{"formula": "GeIn2Ti", "sg": "P21, monoclinic", "xc": "r2SCAN", "heat of formation [eV per atom]": -0.30}
{"formula": "BaCo2N2Sn", "sg": "Cmmm, orthorhombic", "xc": "r2SCAN", "heat of formation [eV per atom]": -0.06}
{"formula": "CaN2V", "sg": "R-3m, rhombohedral", "case": "double counting: fixed, bands: r2scan, kelvin: 600", "xc": "r²SCAN+DMFT at 600 K with a fixed double counting, paramagnetic", "Eg (DMFT, paramagnetic) [eV]": 0.0, "DFT+DMFT mass enhancement factor": 1.45, "Sommerfeld coefficient γ per formula unit from DMFT [mJ/(mol K²)]": 11.2, "largest PM-state long-lived site magnetic moment along one axis calculated with DMFT [Bohr magnetons]": 0.41, "largest unscreened (instantaneous) local moment along one axis within DMFT [Bohr magnetons]": 1.67}
{"formula": "NiO8Se2Sr", "sg": "R-3, rhombohedral", "xc": "r²SCAN+U", "calculated direct band gap [eV]": 4.17}
{"formula": "O2Sb", "sg": "R3m, rhombohedral", "expt.": "O2Sb (orthorhombic, Pna21): density 6.64 g/cm³ (298 K); O2Sb (phase not stated): cohesive energy 4.1853 eV per atom (0 K)", "xc": "r2SCAN", "theoretical density [g cm⁻³]": 5.15, "energy above the convex hull of competing phases [meV/atom]": 145, "cohesive energy (E_coh) [eV per atom]": 4.10}
{"formula": "Fe2Ga2Ge3", "sg": "Amm2", "xc": "r2SCAN", "V/N [Å³/atom]": 17.8}
{"formula": "AlNi3Si2", "sg": "P6/mmm, hexagonal", "case": "(21-31) slab, no spin", "xc": "r2SCAN", "work function Φ [eV]": 4.69}
{"formula": "CaF2OPt", "sg": "Pmm2, orthorhombic", "xc": "r2SCAN", "V/N [Å³/atom]": 13.4}
{"formula": "MgN2W", "sg": "P63/mmc, hexagonal", "xc": "AFQMC on cohesion (with the RPA's size correction)", "E_coh (AFQMC) [eV per atom]": 6.09, "correlation share of E_coh [%]": 56}
{"formula": "As8Be7Mg5", "sg": "P3m1, trigonal", "xc": "r²SCAN+rVV10", "heat of formation [eV per atom]": -0.45}
{"formula": "As3InPd3", "sg": "Cm, monoclinic", "xc": "r²SCAN+rVV10", "magnetic moment [μB per atom]": 0.00}
{"formula": "Al3C3Mn4Mo2", "sg": "Cmcm, orthorhombic", "xc": "r2SCAN", "V/N [Å³/atom]": 11.9}
{"formula": "K2Sb2Te3", "sg": "R-3m, rhombohedral", "xc": "HSE06", "calculated energy gap [eV]": 0.00}
{"formula": "Ge3N4", "sg": "R-3m, rhombohedral", "expt.": "Ge3N4 (γ, spinel, Fd-3m): shear modulus 141 GPa (nanoindentation)", "xc": "r2SCAN", "modulus of rigidity (G) [GPa]": 75, "Young's modulus [GPa]": 178}
{"formula": "Ni6Pt5", "sg": "P1, triclinic", "xc": "r2SCAN", "theoretical density [g cm⁻³]": 15.39, "energy above the convex hull of competing phases [meV/atom]": 31, "cohesive energy (E_coh) [eV per atom]": 5.21, "DOS at EF [per eV per atom]": 0.73}
{"formula": "MgAl2TeSe3", "sg": "R3m", "xc": "r²SCAN+rVV10", "theoretical density [g cm⁻³]": 4.08, "energy above the convex hull of competing phases [meV/atom]": 18, "cohesive energy (E_coh) [eV per atom]": 3.86}